Computed values

crystal  case  theory  remark  result
near-interface H interstitial at Al2O3 on GaN(0001)  2.5 Å into the GaN from interface 1, the Ga face, (0001), of GaN against Al2O3, bonded to 1 N at charge +1, bonded to 2 Ga at charge -1, Fermi level at the VBM of GaN, against H2 molecules  DFT-r2SCAN  one site in one model; its depth differs with its charge; not checked against measurements  E_f (q = +1) -0.78 eV
adsorbed Ti(N(CH3)2)Cl2 on the nitrogen/titanium-terminated (100) surface of TiN  -  rev-vdW-DF2  this method missed its lab check  formation energy referenced to solid Ti and gas-phase CH4, NH3, HCl and H2 -3.50 eV
fluorine incorporated in place of oxygen in the amorphous InGaZnO4 network  parent site O, CN = 4: Ga 2.02 Å, In 2.11 Å, In 2.16 Å, In 2.29 Å, Fermi level: CBM, references: ½F2, ½O2  DFT-r2SCAN  a learned potential made the glass; not checked against measurements; one site in one model; in a larger cell the conduction band may take its electrons  E_f (q = -1) 1.94 eV
MoCp adsorbed on Mo(111)  -  RPBE//rev-vdW-DF2  the same calculation in rev-vdW-DF2 missed its lab check  reaction energy of formation from solid molybdenum, gaseous CH4 and gaseous H2 4.63 eV
atomic O adsorbed on Rh(211) precovered with 1.7 hfac per nm²  1.78 nm² cell, hfac: hexafluoroacetylacetonate  r2SCAN+rVV10//rev-vdW-DF2  the same calculation in rev-vdW-DF2 missed its lab check on clean surfaces; the search may have missed a lower arrangement of the layer; the slab's lower magnetic state isn't used  formation energy (reference species: H2O(g), H2(g)) 0.15 eV
substitutional nitrogen impurity (N_O) in amorphous In-Ga-Zn-O of composition In:Ga:Zn = 3:2:1  at an O site originally bonded to Ga at 1.88 Å, Zn at 2.15 Å, In at 2.17 Å, Ga at 2.25 Å, Fermi level at the conduction band minimum, against ½N2 and ½O2  DFT-r2SCAN  a learned potential made the glass; not checked against measurements, and a related check on crystals missed; one site in one model  E_f (q = +1) 5.65 eV; E_f (q = -1) 3.55 eV
CCH2CHC on the (111) surface of iridium  -  r2SCAN+rVV10//rev-vdW-DF2  the same calculation in rev-vdW-DF2 missed its lab check  formation energy (reference species: CH4(g), H2(g)) 3.69 eV
additional O adatom on Ru(0001) already carrying 10.1 O atoms/nm²  surface cell area 1.59 nm²  optB88-vdW//rev-vdW-DF2  the same calculation in rev-vdW-DF2 missed its lab check on clean surfaces  formation energy (reference species: H2O(g), H2(g)) 0.13 eV
SiFI2 adsorbed on Si-terminated tetragonal MoSi2(112)  -  r2SCAN+rVV10//rev-vdW-DF2  the same calculation in rev-vdW-DF2 missed its lab check  E_f (vs. HF(g), SiH4(g), HI(g), H2(g)) -4.10 eV
SiClCH3* on Si-terminated TiSi2(021) (C49 phase, cell with a < c < b)  -  r2SCAN+rVV10//rev-vdW-DF2  the same calculation in rev-vdW-DF2 missed its lab check  E_f (vs. CH4(g), SiH4(g), HCl(g), H2(g)) -1.44 eV
substitutional nitrogen impurity (N_O) in amorphous In-Ga-Zn-O of composition In:Ga:Zn = 4:1:1  O site originally coordinated by two Ga (1.85, 1.87 Å) and one In (2.13 Å), Fermi level at the CBM, referenced to ½N2 and ½O2  HSE06 (relaxed in HSE06)  a learned potential made the glass; not checked against measurements, and a related check on crystals missed; one site in one model  E_f (q = 0) 4.54 eV
SiCH3 adsorbed on Si-terminated ZrSi2(021) (axes c < a < b)  -  rev-vdW-DF2  this method missed its lab check  formation energy relative to CH4(g), SiH4(g) and H2(g) -0.60 eV